Q: What does r²SCAN+rVV10 give for the (100) surface of LiAgMoO4 (I-4) (12.6 Å film)?
A: The surface energy γ is 0.44 J/m^2.

Task: estimate the PET-OMat-S (machine-learned potential) result for a (110)-oriented RuCo4Ni3 surface (Pmm2) (6.1 Å thick film).
Answer: surface energy γ 2.08 J/m^2

Task: estimate the r²SCAN result for a (0001)-oriented CaPd3Au2 surface (R-3m) (7.0 Å thick film).
Answer: surface energy γ 1.14 J/m^2

Q: What does r²SCAN give for a (11-20)-oriented SrNiCuSi surface (R3m) (8.1 Å thick film)?
A: The surface energy γ is 1.20 J/m^2.